Simulation summary

Crystal; System; Theory; Remark; log10 of the forward rate constant in s⁻¹ at 200 °C; log10 of the forward rate constant in s⁻¹ at 300 °C; log10 of the forward rate constant in s⁻¹ at 400 °C
the reaction NiCp2* → Ni(Cp)* + (Cp)* on Ni/Si-terminated NiSi(111) precovered with 1.3 (Cp) per nm²; 1.54 nm² cell; harmonic transition-state theory on rev-vdW-DF2; "this method missed its lab check on clean surfaces' barriers; the saddle is mainly another motion than the bond's breaking; may be too fast, as any rise to the separated fragments isn't counted"; 2.9; 4.8; 6.2